Computed values

Compound & System & Functional & Remark & Energy difference with respect to the film in the monoclinic phase [meV per formula unit] \\
\hline
Ca-doped tetragonal (P42/nmc) ZrO$_2$ with Ca on 6.25% of cation sites and compensating vacancies on 3.12% of O sites & film constrained in plane to the (001) net of the polar phase, biaxially strained by -2%, own lowest-energy orientation, alloy modeled by one Zr$_{30}$Ca$_2$O$_{62}$ SQS & r2SCAN+rVV10 & this method missed its lab check; the monoclinic phase is strongly distorted & -38.6 \\
antipolar o-ZrO$_2$ (Pbca) with 12.5% Ga cation substitution compensated by 3.12% vacancies on the O sublattice & film constrained in plane to the (001) net of the polar phase, biaxially strained by +2%, own lowest-energy orientation, alloy modeled by one Zr$_{28}$Ga$_4$O$_{62}$ SQS & r2SCAN meta-GGA & not checked against measurements & 90.4 \\